gas-phase dissociative electron attachment e⁻ + RhCp(vtms) → Rh(vtms)⁻ + Cp, vtms: vinyltrimethylsilane | ωB97M-V//ωB97X-D3(BJ) (remark: not checked against measurements) | 0 K thermochemical limit for the reaction 2.88 eV
baddeleyite-type HfO2, W dopant on a Hf site neighboring a La dopant on a Hf site, charge -1, spin 1, about C1 symmetry, nucleus: O with 2 Hf at 2.05 to 2.09 Å and 1 W at 2.08 Å, 2.08 Å from the atom with the most spin | HSE06 | local p-channel spin population (PAW-sphere projection) 0.021 electrons
amorphous indium gallium zinc oxide with an atomic ratio of In:Ga:Zn = 1:3:6, Ga atom (neighbours O at 1.82, 1.88, 1.89 and 1.89 Å; nearest metal Ga at 3.02 Å; 2.87 Å from the defect) at interstitial H (charge +1; as a hydroxyl; nearest metals Ga at 2.4 Å, Ga at 2.5 Å, Zn at 2.6 Å, Zn at 2.7 Å and Ga at 2.9 Å) | HSE06 ΔSCF on r2SCAN geometries (remark: not checked against measurements; a learned potential made the glass; without the cell's charged background, about 0.2 eV higher per unit of positive charge) | Ga 2p core-level binding energy shift relative to the Ga average in the defect-free film 0.22 eV
diamond (C), H interstitial neighboring a substitutional Be dopant, charge 0, Cs symmetry, local vibrational mode: the highest of 3, an asymmetric C-H-Be stretch | r2SCAN (remark: may depend on the cell's size and k-points) | fraction of the mode's kinetic energy localized on the defect's H atom 0.94 | fractional contribution to the mode kinetic energy from a C neighbour 1.10 Å away from the H of the defect 0.04 | fraction of the mode's kinetic energy localized on the defect's Be atom 0.02 | displacement angle θ relative to ⟨111⟩ (defect H) 5 °
RhCl_ad on the RhAl(110) facet terminated by both Al and Rh and already bearing Cl adatoms at an areal density of 4.0 nm⁻², 1.01 nm² cell | rev-vdW-DF2 | closest Rh(ads)–Al(surf) contact 2.33 angstrom | shortest Rh_ads–Rh_surf distance 2.70 angstrom | closest Cl(ads)–Rh(surf) contact 2.50 angstrom | Rh–Cl bond distance in the adsorbate 2.35 angstrom
Ca/Ge co-substituted wurtzite GaN with cation-site fractions of 4.17% Ca and 4.17% Ge, stress-free, one quasi-random Ga44Ca2Ge2N48 cell | r2SCAN+rVV10 | average Born dynamical charge of Ga transverse to the c axis 2.64 e | average Born effective charge of Ga along the c axis 2.77 e | average Born dynamical charge of Ca transverse to the c axis 2.16 e | average Born effective charge of Ca along the c axis 2.29 e | average Born dynamical charge of Ge transverse to the c axis 3.09 e | average Born effective charge of Ge along the c axis 3.20 e
thermal ALD of PtSi on Si-terminated PtSi(011) (b < a < c setting) using sequential Pt(CH2CHCH2)2, SiHCl3 and H2 pulses, doses: 10 Pa for 2 s then 100 Pa for 10 s then 100 Pa for 10 s, with 5 s purges | a mean-field microkinetic model on RPBE//rev-vdW-DF2 (worse than guessing on published processes) (remark: this model missed its lab check; growth from the precursor alone may be false; the model has no sink for the precursor's carbon, so any that stays limits growth; saturation is unsure, as dense layers rebuild the surface; self-limited growth, off the film's composition, with solid C favoured) | net growth per cycle of silicon at a deposition temperature of 300 °C 0.0065 atoms/nm²
reaction Ni(tmeda)Cl2* + AlH2* → Ni(tmeda)Cl* + AlH2Cl* on Al-terminated Ni2Al3(10-11), tmeda: tetramethylethylenediamine | optB88-vdW//rev-vdW-DF2 (remark: the same calculation in rev-vdW-DF2 missed its lab check; a lower path, on which other bonds change too, may exist) | barrier height from the separately adsorbed reactants 0.54 eV